Calculated properties

Q: What does r2SCAN+U give for GaV2O4 (space group P2/c)?
A: The calculated minimum direct band gap is 0.24 eV.